Relaxed structures from a DFT study of V on Si's site at the 90° Shockley partial in Si (Fd-3m)

They can include metastable forms and reference structures, such as a clean host or a free molecule. Learned potentials proposed many of the starting structures, and made any amorphous part.

The defect in the dipole's cell (Si575V, net moment 1 μB), relaxed in r2SCAN:
576
Lattice="18.8433 -18.9121 -0.0004 21.0148 18.9121 -0.0003 0 0 15.3992" pbc="T T T"
Si 16.46 -12.991 0.043
Si 23.086 -12.993 0.043
Si 18.674 -12.206 0.037
Si 25.258 -12.157 0.035
Si 11.945 -9.831 0.028
Si 7.475 -6.661 0.049
Si 9.705 -5.79 0.044
Si 30.761 5.837 0.036
Si 32.98 6.692 0.043
Si 26.264 9.038 -0.001
Si 28.498 9.852 0.03
Si 15.157 12.183 0.027
Si 21.752 12.206 0.033
Si 17.334 13.007 0.034
Si 23.969 12.991 0.044
Si 21.01 -16.155 0.097
Si 16.559 -15.351 0.083
Si 9.694 -3.373 0.065
Si 5.064 -2.752 0.105
Si 31.697 -2.78 0.08
Si 35.362 2.761 0.093
Si 8.65 2.897 0.126
Si 30.808 3.448 0.051
Si 4.343 3.566 0.099
Si 17.229 15.36 0.084
Si 23.868 15.352 0.087
Si 19.41 16.161 0.091
Si 37.935 -0.393 0.182
Si 2.479 0.399 0.187
Si 35.674 0.403 0.232
Si 4.737 -0.396 0.257
Si 31.227 -0.448 0.257
Si 9.09 0.618 0.531
Si 11.361 0.63 1.42
V 27.138 -0.924 1.514
Si 15.744 -0.395 1.688
Si 24.657 0.37 1.708
Si 26.372 -5.938 1.846
Si 19.88 -3.551 1.831
Si 26.429 -3.595 1.845
Si 13.145 -3.473 1.822
Si 22.114 -2.758 1.832
Si 15.446 -2.74 1.817
Si 22.398 -0.414 1.772
Si 18.008 0.395 1.752
Si 18.29 2.744 1.812
Si 25.019 2.715 1.822
Si 11.778 2.912 1.78
Si 27.34 3.428 1.806
Si 20.53 3.546 1.826
Si 13.993 3.6 1.798
Si 14.054 5.939 1.838
Si 15.295 -9.839 1.926
Si 21.947 -9.847 1.918
Si 28.52 -9.794 1.863
Si 17.525 -9.059 1.916
Si 24.145 -9.041 1.91
Si 30.725 -6.773 1.854
Si 17.552 -6.696 1.875
Si 24.158 -6.695 1.873
Si 13.084 -5.853 1.877
Si 19.784 -5.91 1.869
Si 32.89 -5.934 1.938
Si 28.657 -2.762 1.861
Si 27.361 5.822 1.873
Si 20.637 5.906 1.864
Si 16.259 6.709 1.86
Si 22.873 6.69 1.874
Si 9.687 6.802 1.857
Si 16.278 9.055 1.899
Si 22.902 9.055 1.913
Si 11.901 9.821 1.86
Si 25.136 9.835 1.926
Si 18.476 9.856 1.91
Si 17.697 -16.145 2.016
Si 19.895 -15.353 2.014
Si 13.098 -13.012 1.976
Si 19.789 -12.997 1.968
Si 15.323 -12.21 1.964
Si 21.987 -12.202 1.962
Si 10.817 -9.025 1.955
Si 10.826 -6.621 1.958
Si 6.318 -5.891 1.978
Si 32.805 -3.589 1.984
Si 6.243 -3.518 2.016
Si 8.464 -2.651 2.026
Si 34.956 -2.749 2.008
Si 31.966 2.683 2.015
Si 5.441 2.766 2.034
Si 34.189 3.528 2.012
Si 7.569 3.66 2.038
Si 7.51 5.992 1.966
Si 29.609 6.626 1.951
Si 29.613 9.03 1.956
Si 18.435 12.211 1.951
Si 25.108 12.208 1.963
Si 20.636 13 1.963
Si 20.527 15.356 2.007
Si 22.727 16.146 2.018
Si 1.407 -0.405 2.104
Si 34.513 -0.413 2.135
Si 39.012 0.406 2.096
Si 5.806 0.419 2.206
Si 32.18 0.316 2.255
Si 8.086 -0.313 2.39
Si 12.375 -0.303 3.415
Si 28.01 0.269 3.422
Si 14.669 0.408 3.588
Si 29.63 -3.743 3.748
Si 12.022 -2.645 3.738
Si 25.659 -0.462 3.666
Si 19.076 -0.402 3.687
Si 21.332 0.406 3.696
Si 15 2.752 3.715
Si 21.622 2.755 3.745
Si 17.224 3.541 3.74
Si 23.892 3.534 3.741
Si 10.777 3.761 3.731
Si 18.633 -9.852 3.846
Si 25.226 -9.828 3.839
Si 14.168 -9.051 3.847
Si 20.846 -9.063 3.839
Si 27.421 -9.05 3.791
Si 14.194 -6.67 3.807
Si 20.866 -6.708 3.8
Si 27.425 -6.73 3.781
Si 29.64 -6.048 3.774
Si 16.447 -5.904 3.795
Si 23.078 -5.916 3.796
Si 23.148 -3.569 3.768
Si 16.543 -3.541 3.751
Si 18.803 -2.754 3.754
Si 25.36 -2.8 3.757
Si 28.385 2.625 3.762
Si 17.326 5.898 3.779
Si 23.984 5.899 3.791
Si 10.782 6.066 3.77
Si 13 6.747 3.767
Si 19.542 6.698 3.792
Si 26.242 6.654 3.801
Si 26.262 9.04 3.844
Si 12.999 9.069 3.786
Si 19.571 9.057 3.83
Si 21.788 9.845 3.842
Si 15.191 9.856 3.821
Si 21.01 -16.157 3.946
Si 16.556 -15.355 3.933
Si 16.456 -12.995 3.893
Si 23.085 -12.996 3.893
Si 18.671 -12.21 3.887
Si 25.257 -12.162 3.886
Si 11.929 -9.852 3.879
Si 7.474 -6.659 3.898
Si 9.705 -5.789 3.894
Si 9.694 -3.373 3.915
Si 35.358 2.757 3.942
Si 30.72 3.374 3.907
Si 4.342 3.564 3.948
Si 30.716 5.791 3.893
Si 32.949 6.66 3.895
Si 28.497 9.854 3.879
Si 15.15 12.197 3.857
Si 21.752 12.206 3.881
Si 17.331 13.009 3.878
Si 23.969 12.99 3.892
Si 17.222 15.362 3.925
Si 23.869 15.351 3.935
Si 19.403 16.16 3.933
Si 31.755 -2.867 3.956
Si 5.065 -2.753 3.954
Si 37.902 -0.397 4.004
Si 2.48 0.397 4.034
Si 35.622 0.392 4.04
Si 8.651 2.897 3.975
Si 4.738 -0.397 4.106
Si 31.262 -0.592 4.311
Si 9.093 0.619 4.38
Si 29.014 -0.625 5.284
Si 11.363 0.631 5.27
Si 15.742 -0.394 5.54
Si 22.389 -0.393 5.621
Si 18.005 0.397 5.607
Si 24.641 0.414 5.594
Si 11.779 2.913 5.631
Si 13.994 3.6 5.649
Si 28.521 -9.796 5.714
Si 30.734 -6.783 5.709
Si 17.552 -6.696 5.726
Si 24.156 -6.706 5.724
Si 13.082 -5.854 5.727
Si 19.784 -5.906 5.721
Si 26.36 -5.938 5.701
Si 26.423 -3.603 5.676
Si 13.144 -3.473 5.672
Si 19.882 -3.547 5.687
Si 28.634 -2.906 5.653
Si 15.443 -2.74 5.669
Si 22.113 -2.744 5.688
Si 18.291 2.746 5.662
Si 24.981 2.755 5.675
Si 20.531 3.547 5.674
Si 27.283 3.482 5.687
Si 14.055 5.94 5.688
Si 20.636 5.906 5.713
Si 27.342 5.86 5.736
Si 16.26 6.711 5.707
Si 22.872 6.69 5.721
Si 9.688 6.8 5.707
Si 16.277 9.058 5.741
Si 11.904 9.813 5.712
Si 13.093 -13.018 5.824
Si 19.787 -13 5.817
Si 15.32 -12.212 5.812
Si 21.984 -12.206 5.812
Si 21.944 -9.852 5.768
Si 15.293 -9.842 5.776
Si 17.524 -9.059 5.766
Si 10.815 -9.027 5.805
Si 24.14 -9.048 5.76
Si 10.825 -6.622 5.807
Si 32.91 -5.97 5.8
Si 6.317 -5.891 5.828
Si 7.511 5.99 5.816
Si 29.599 6.628 5.806
Si 29.611 9.032 5.806
Si 22.901 9.055 5.762
Si 25.135 9.835 5.774
Si 18.477 9.855 5.758
Si 18.434 12.21 5.797
Si 25.107 12.208 5.811
Si 20.635 12.999 5.81
Si 17.696 -16.148 5.863
Si 19.893 -15.356 5.863
Si 32.846 -3.637 5.863
Si 6.243 -3.518 5.866
Si 34.978 -2.755 5.867
Si 8.464 -2.651 5.876
Si 1.395 -0.408 5.942
Si 38.992 0.4 5.926
Si 31.958 2.663 5.86
Si 5.442 2.765 5.883
Si 34.181 3.522 5.855
Si 7.57 3.659 5.888
Si 20.526 15.356 5.851
Si 22.726 16.144 5.865
Si 34.594 -0.41 6.015
Si 5.808 0.418 6.053
Si 8.088 -0.313 6.239
Si 32.306 0.318 6.173
Si 12.374 -0.302 7.267
Si 28.05 0.312 7.293
Si 14.668 0.41 7.441
Si 19.076 -0.401 7.541
Si 25.761 -0.406 7.459
Si 27.422 -9.054 7.643
Si 20.879 -6.695 7.649
Si 27.424 -6.735 7.627
Si 29.641 -6.053 7.625
Si 16.447 -5.903 7.646
Si 23.093 -5.893 7.642
Si 29.643 -3.75 7.597
Si 16.542 -3.54 7.602
Si 23.195 -3.537 7.607
Si 18.801 -2.752 7.606
Si 25.416 -2.747 7.586
Si 12.022 -2.645 7.589
Si 21.331 0.409 7.555
Si 28.406 2.653 7.601
Si 15.001 2.754 7.567
Si 21.612 2.759 7.602
Si 17.226 3.544 7.591
Si 23.875 3.543 7.608
Si 10.776 3.76 7.582
Si 17.326 5.903 7.63
Si 23.976 5.906 7.647
Si 10.782 6.065 7.621
Si 13 6.744 7.619
Si 19.544 6.697 7.643
Si 13.002 9.064 7.639
Si 16.459 -12.992 7.741
Si 23.086 -12.997 7.742
Si 18.674 -12.205 7.736
Si 25.258 -12.163 7.735
Si 11.931 -9.85 7.728
Si 18.638 -9.845 7.695
Si 25.226 -9.83 7.688
Si 20.852 -9.053 7.688
Si 14.169 -9.049 7.697
Si 7.473 -6.658 7.748
Si 14.194 -6.669 7.657
Si 9.704 -5.789 7.744
Si 30.723 5.796 7.741
Si 26.23 6.673 7.665
Si 32.953 6.664 7.744
Si 19.571 9.056 7.68
Si 26.257 9.052 7.701
Si 15.199 9.839 7.675
Si 21.789 9.843 7.693
Si 28.495 9.856 7.73
Si 15.166 12.172 7.717
Si 21.752 12.204 7.73
Si 17.34 13.002 7.73
Si 23.969 12.985 7.744
Si 21.011 -16.157 7.794
Si 16.559 -15.351 7.78
Si 9.693 -3.372 7.765
Si 31.772 -2.885 7.806
Si 5.063 -2.754 7.802
Si 35.362 2.758 7.789
Si 8.65 2.896 7.825
Si 30.737 3.381 7.756
Si 4.343 3.563 7.797
Si 23.867 15.348 7.785
Si 17.24 15.355 7.78
Si 19.417 16.158 7.787
Si 4.736 -0.397 7.949
Si 37.94 -0.396 7.866
Si 2.478 0.396 7.873
Si 35.681 0.4 7.914
Si 31.327 -0.606 8.186
Si 9.09 0.618 8.231
Si 29.074 -0.618 9.145
Si 11.36 0.631 9.121
Si 15.743 -0.394 9.392
Si 24.689 0.402 9.405
Si 26.369 -5.926 9.545
Si 26.436 -3.589 9.513
Si 13.145 -3.473 9.523
Si 19.895 -3.543 9.531
Si 28.65 -2.898 9.5
Si 15.444 -2.74 9.521
Si 22.131 -2.738 9.526
Si 22.423 -0.39 9.465
Si 18.006 0.398 9.46
Si 18.291 2.747 9.516
Si 24.988 2.747 9.524
Si 11.778 2.913 9.481
Si 20.531 3.547 9.535
Si 27.288 3.479 9.536
Si 13.993 3.602 9.5
Si 14.054 5.942 9.542
Si 15.297 -9.838 9.625
Si 21.948 -9.847 9.617
Si 28.521 -9.797 9.566
Si 17.528 -9.055 9.615
Si 24.143 -9.04 9.607
Si 30.736 -6.784 9.56
Si 17.557 -6.692 9.575
Si 24.164 -6.697 9.569
Si 32.918 -5.983 9.649
Si 13.083 -5.853 9.577
Si 19.789 -5.902 9.568
Si 20.636 5.907 9.568
Si 27.347 5.857 9.584
Si 16.26 6.709 9.562
Si 22.872 6.691 9.581
Si 9.687 6.799 9.559
Si 16.278 9.054 9.601
Si 22.901 9.055 9.617
Si 11.904 9.812 9.563
Si 25.136 9.83 9.637
Si 18.478 9.852 9.611
Si 17.704 -16.144 9.71
Si 19.899 -15.352 9.71
Si 13.099 -13.014 9.673
Si 19.792 -12.996 9.666
Si 15.325 -12.208 9.661
Si 21.988 -12.201 9.66
Si 10.816 -9.025 9.654
Si 10.826 -6.621 9.657
Si 6.316 -5.89 9.679
Si 32.862 -3.656 9.711
Si 6.241 -3.518 9.716
Si 34.989 -2.759 9.715
Si 8.462 -2.651 9.726
Si 31.972 2.661 9.709
Si 5.44 2.765 9.733
Si 34.192 3.527 9.703
Si 7.569 3.658 9.738
Si 7.51 5.989 9.667
Si 29.603 6.63 9.655
Si 29.612 9.033 9.655
Si 18.438 12.206 9.651
Si 25.107 12.205 9.668
Si 20.638 12.996 9.663
Si 20.53 15.352 9.707
Si 22.729 16.144 9.717
Si 1.418 -0.406 9.793
Si 39.031 0.408 9.778
Si 34.631 -0.41 9.867
Si 5.8 0.417 9.903
Si 32.354 0.32 10.034
Si 8.082 -0.313 10.088
Si 12.373 -0.303 11.116
Si 28.097 0.316 11.165
Si 25.798 -0.407 11.286
Si 14.667 0.408 11.29
Si 25.425 -2.743 11.428
Si 12.02 -2.645 11.438
Si 19.089 -0.4 11.389
Si 21.35 0.404 11.397
Si 28.424 2.655 11.447
Si 15 2.752 11.417
Si 17.223 3.542 11.443
Si 10.775 3.761 11.432
Si 18.643 -9.841 11.544
Si 25.227 -9.826 11.536
Si 14.173 -9.046 11.546
Si 20.856 -9.049 11.536
Si 27.422 -9.046 11.492
Si 14.198 -6.665 11.505
Si 20.885 -6.691 11.496
Si 27.426 -6.725 11.475
Si 29.643 -6.043 11.474
Si 16.452 -5.901 11.494
Si 23.099 -5.888 11.488
Si 29.653 -3.739 11.451
Si 16.55 -3.538 11.45
Si 23.203 -3.532 11.45
Si 18.813 -2.751 11.452
Si 21.627 2.755 11.456
Si 23.896 3.536 11.465
Si 17.325 5.9 11.483
Si 23.985 5.899 11.502
Si 10.781 6.066 11.472
Si 26.25 6.637 11.535
Si 19.542 6.697 11.496
Si 12.998 6.75 11.472
Si 12.997 9.073 11.496
Si 19.571 9.056 11.533
Si 15.195 9.845 11.532
Si 21.789 9.843 11.547
Si 21.009 -16.156 11.646
Si 16.572 -15.345 11.628
Si 16.467 -12.985 11.59
Si 23.085 -12.995 11.592
Si 18.68 -12.201 11.585
Si 25.257 -12.16 11.585
Si 11.935 -9.845 11.577
Si 7.473 -6.659 11.598
Si 9.703 -5.789 11.593
Si 9.692 -3.373 11.614
Si 31.79 -2.891 11.643
Si 35.38 2.765 11.634
Si 30.751 3.391 11.601
Si 4.342 3.564 11.648
Si 30.73 5.802 11.588
Si 32.96 6.67 11.593
Si 26.266 9.029 11.56
Si 28.497 9.854 11.58
Si 15.161 12.18 11.579
Si 21.752 12.205 11.585
Si 17.339 13 11.582
Si 23.968 12.99 11.596
Si 17.234 15.351 11.636
Si 23.868 15.352 11.637
Si 19.414 16.157 11.639
Si 5.064 -2.752 11.655
Si 37.972 -0.393 11.707
Si 2.477 0.398 11.734
Si 35.734 0.411 11.746
Si 8.65 2.897 11.675
Si 4.736 -0.396 11.806
Si 31.37 -0.611 12.013
Si 9.088 0.618 12.08
Si 29.155 -0.585 13.02
Si 11.359 0.63 12.97
Si 15.745 -0.395 13.239
Si 24.699 0.414 13.207
Si 28.649 -2.858 13.34
Si 22.432 -0.397 13.318
Si 18.009 0.396 13.304
Si 11.777 2.911 13.331
Si 13.992 3.6 13.349
Si 28.52 -9.79 13.415
Si 30.725 -6.759 13.422
Si 17.56 -6.689 13.424
Si 24.166 -6.693 13.416
Si 13.084 -5.853 13.425
Si 19.793 -5.901 13.417
Si 26.369 -5.912 13.392
Si 26.44 -3.57 13.362
Si 13.145 -3.472 13.37
Si 19.902 -3.542 13.381
Si 15.445 -2.74 13.367
Si 22.144 -2.744 13.378
Si 18.292 2.745 13.364
Si 25.02 2.744 13.387
Si 27.353 3.388 13.439
Si 20.532 3.544 13.381
Si 14.054 5.939 13.39
Si 20.637 5.904 13.416
Si 16.259 6.709 13.412
Si 22.874 6.686 13.431
Si 9.687 6.804 13.409
Si 11.898 9.832 13.42
Si 13.113 -13 13.52
Si 19.79 -12.996 13.517
Si 15.335 -12.2 13.509
Si 21.987 -12.2 13.511
Si 15.302 -9.831 13.475
Si 21.949 -9.846 13.466
Si 17.532 -9.051 13.464
Si 10.818 -9.025 13.504
Si 24.144 -9.037 13.456
Si 10.826 -6.621 13.506
Si 32.907 -5.959 13.51
Si 6.317 -5.891 13.529
Si 32.003 2.687 13.544
Si 34.212 3.544 13.546
Si 27.372 5.798 13.46
Si 7.51 5.993 13.516
Si 29.612 6.628 13.506
Si 29.613 9.031 13.503
Si 16.278 9.054 13.452
Si 22.903 9.051 13.467
Si 25.136 9.833 13.481
Si 18.476 9.854 13.462
Si 18.436 12.209 13.504
Si 25.107 12.207 13.515
Si 20.636 13 13.514
Si 17.699 -16.144 13.565
Si 19.896 -15.352 13.563
Si 32.825 -3.626 13.586
Si 6.242 -3.518 13.567
Si 34.972 -2.76 13.567
Si 8.463 -2.651 13.576
Si 39.011 0.406 13.647
Si 5.441 2.767 13.584
Si 7.569 3.661 13.588
Si 20.529 15.357 13.559
Si 22.728 16.147 13.569
Si 1.407 -0.404 13.655
Si 34.691 -0.402 13.683
Si 5.804 0.419 13.755
Si 32.458 0.356 13.814
Si 8.085 -0.313 13.939
Si 12.373 -0.304 14.965
Si 25.714 -0.438 15.099
Si 14.668 0.408 15.138
Si 19.087 -0.402 15.235
Si 21.349 0.402 15.244
Si 27.421 -9.041 15.343
Si 20.875 -6.701 15.348
Si 27.426 -6.718 15.316
Si 29.63 -5.999 15.335
Si 16.453 -5.899 15.343
Si 23.089 -5.908 15.339
Si 29.577 -3.683 15.331
Si 23.18 -3.56 15.318
Si 16.548 -3.537 15.297
Si 18.809 -2.751 15.298
Si 25.397 -2.773 15.292
Si 12.022 -2.646 15.287
Si 28.886 0.147 15.309
Si 28.586 2.557 15.34
Si 15 2.751 15.265
Si 21.623 2.752 15.302
Si 17.223 3.541 15.291
Si 23.893 3.523 15.313
Si 10.775 3.761 15.281
Si 17.326 5.899 15.331
Si 10.781 6.066 15.32
Si 12.999 6.747 15.318
Si 19.542 6.697 15.343
Si 12.999 9.068 15.338
Si 18.637 -9.847 15.395
Si 25.227 -9.822 15.386
Si 20.851 -9.057 15.387
Si 14.18 -9.037 15.395
Si 14.201 -6.66 15.355
Si 23.986 5.891 15.35
Si 26.244 6.651 15.363
Si 19.571 9.057 15.382
Si 15.194 9.847 15.38
Si 21.788 9.845 15.393
